DFT results

compound & space group & system & method & remark & result \\
\hline
Pd$_4$Pt$_4$Bi & I4/mmm & (301) surface plane & RPBE & - & RPBE-calculated hydrogen adsorption energy ΔE_H* -0.55 eV; RPBE adsorption energy of CO -1.68 eV; relative adsorption energy E$_{ad}$(H) − E$_{ad}$(CO) at the RPBE level 1.13 eV \\
FeNiGa$_6$ & Pmn2$_1$ & (111) surface plane & RPBE & relaxed again to a volume 8% larger than its try's & RPBE-calculated hydrogen adsorption energy ΔE_H* -0.34 eV \\
Fe$_3$CuAl$_4$ & P4/mmm & (001) surface plane & RPBE & - & RPBE-calculated hydrogen adsorption energy ΔE_H* -0.31 eV \\
Rh2In2Sn & P21/m & (001) surface, slab: large & RPBE & - & RPBE-calculated hydrogen adsorption energy ΔE_H* -0.18 eV; RPBE-calculated sulfur adsorption energy ΔE_S* -0.60 eV; RPBE adsorption energy difference E$_{ads}$(H) − E$_{ads}$(S) 0.42 eV \\
Ni$_{13}$Pt$_{11}$ & I4/mmm & (103) surface plane & RPBE & - & RPBE-calculated hydrogen adsorption energy ΔE_H* -0.41 eV; RPBE adsorption energy of OH -0.07 eV; relative adsorption energy E$_{ad}$(H) − E$_{ad}$(OH) at the RPBE level -0.34 eV \\
NiBe$_3$ & Pmma & (100) surface plane & RPBE & - & RPBE-calculated hydrogen adsorption energy ΔE_H* -0.55 eV \\
CuAl$_2$ & Fddd & (001) surface plane, slab: large & RPBE & - & RPBE-calculated hydrogen adsorption energy ΔE_H* -0.14 eV; RPBE-calculated nitrogen adsorption energy ΔE_N* -0.68 eV; RPBE adsorption energy difference E$_{ads}$(H) − E$_{ads}$(N) 0.54 eV \\
ThRu$_2$B$_2$ & Fddd & (110) surface plane, slab: large & RPBE & - & RPBE-calculated hydrogen adsorption energy ΔE_H* -0.80 eV; RPBE-calculated nitrogen adsorption energy ΔE_N* -1.48 eV; RPBE adsorption energy difference E$_{ads}$(H) − E$_{ads}$(N) 0.69 eV \\
Cu3AsSe2S2 & C2 & - & RPBE & - & RPBE-calculated hydrogen adsorption energy ΔE_H* -0.23 eV \\
MnCu$_4$Sn & F$\bar{4}$3m & (111) surface plane & RPBE & - & RPBE-calculated hydrogen adsorption energy ΔE_H* -0.43 eV \\
Cu$_4$Zn & I4/mmm & (105) surface plane, slab: large & RPBE & - & RPBE-calculated hydrogen adsorption energy ΔE_H* -0.09 eV; RPBE-calculated chlorine adsorption energy ΔE_Cl* -0.79 eV; RPBE adsorption energy difference E$_{ads}$(H) − E$_{ads}$(Cl) 0.70 eV \\
Mn$_4$Fe$_3$CuAs$_4$ & P$\bar{4}$2m & (001) surface plane, slab: large & RPBE & - & RPBE-calculated hydrogen adsorption energy ΔE_H* 0.17 eV; RPBE adsorption energy of CO -0.86 eV; relative adsorption energy E$_{ad}$(H) − E$_{ad}$(CO) at the RPBE level 1.04 eV \\
RhTi$_3$Se$_6$ & P$\bar{3}$1m & (2$\bar{1}$$\bar{1}$2) surface plane & RPBE & - & RPBE-calculated hydrogen adsorption energy ΔE_H* -0.09 eV \\
Ta7N9 & C2/m & (203) surface, slab: large & RPBE & - & RPBE-calculated hydrogen adsorption energy ΔE_H* -0.25 eV \\
Mo$_3$Ga$_3$Si$_2$As & C2 & (20$\bar{1}$) surface plane & RPBE & - & RPBE-calculated hydrogen adsorption energy ΔE_H* -0.26 eV \\
RaMo$_6$O$_{12}$ & C2/m & (001) surface plane & RPBE & - & RPBE-calculated hydrogen adsorption energy ΔE_H* 0.03 eV \\
Ni2Cu2Zn3Sn & R-3m & (01-18) surface & RPBE & - & RPBE-calculated hydrogen adsorption energy ΔE_H* -0.17 eV \\
Mn$_2$NiSi & F$\bar{4}$3m & (110) surface plane, slab: large & RPBE & - & RPBE-calculated hydrogen adsorption energy ΔE_H* -0.56 eV; RPBE-calculated nitrogen adsorption energy ΔE_N* -0.87 eV; RPBE adsorption energy difference E$_{ads}$(H) − E$_{ads}$(N) 0.31 eV \\
ordered PdGe$_{0.5}$Si$_{0.5}$ & P2$_1$/m & (011) surface plane, slab: large & RPBE & - & RPBE-calculated hydrogen adsorption energy ΔE_H* -0.46 eV; RPBE adsorption energy of CO -0.41 eV; relative adsorption energy E$_{ad}$(H) − E$_{ad}$(CO) at the RPBE level -0.05 eV \\
TaWC & P4/nmm & (110) surface, slab: large & RPBE & - & RPBE-calculated hydrogen adsorption energy ΔE_H* -0.85 eV \\
Mn2PtAg & P4/mmm & (001) surface, slab: large & RPBE & - & RPBE-calculated hydrogen adsorption energy ΔE_H* -0.31 eV; RPBE-calculated nitrogen adsorption energy ΔE_N* -0.96 eV; RPBE adsorption energy difference E$_{ads}$(H) − E$_{ads}$(N) 0.65 eV \\
Ti$_3$TaC$_4$ & Pm$\bar{3}$m & (100) surface plane, slab: large & RPBE & - & RPBE-calculated hydrogen adsorption energy ΔE_H* -0.26 eV \\
Pd$_3$Se$_8$ & R$\bar{3}$ & (10$\bar{1}$1) surface plane, slab: large & RPBE & - & RPBE-calculated hydrogen adsorption energy ΔE_H* 0.05 eV; RPBE adsorption energy of CO -0.04 eV; relative adsorption energy E$_{ad}$(H) − E$_{ad}$(CO) at the RPBE level 0.09 eV \\
RhTe & P2$_1$/c & (100) surface plane, slab: large & RPBE & - & RPBE-calculated hydrogen adsorption energy ΔE_H* 0.09 eV; RPBE adsorption energy of CH$_3$ 1.46 eV; relative adsorption energy E$_{ad}$(H) − E$_{ad}$(CH$_3$) at the RPBE level -1.38 eV \\